Simulation summary

1. orthorhombic CSi$_3$ [Pmmn]: r2SCAN meta-GGA theoretical density 2.697 g/cm^3, mean nearest-neighbour distance 1.929 Å, unit cell dimension a 3.419 Å, unit cell dimension b 7.004 Å, c-axis length 4.949 Å, mean C–neighbor distance (4 nearest neighbors) 1.953 Å
2. Y2In2Se [R-3m]: r2SCAN meta-GGA theoretical density 6.213 g/cm^3, mean nearest-neighbour distance 2.900 Å, unit cell dimension a 4.420 Å, c-axis length 23.05 Å, average nearest-neighbor distance at the 3-coordinate In site 2.734 Å
3. tetragonal GaInS$_2$ [I4/mcm]: r2SCAN meta-GGA theoretical density 4.397 g/cm^3, mean nearest-neighbour distance 2.487 Å, unit cell dimension a 7.853 Å, c-axis length 6.091 Å, average nearest-neighbor distance at the 2-coordinate S site 2.301 Å
4. triclinic Cd$_4$S$_3$Se$_2$TeZn$_2$ [P1]: HSE06 hybrid DFT theoretical density 5.111 g/cm^3, mean nearest-neighbour distance 2.464 Å, unit cell dimension a 6.847 Å, unit cell dimension b 7.235 Å, c-axis length 7.271 Å, mean Te–neighbor distance (4 nearest neighbors) 2.763 Å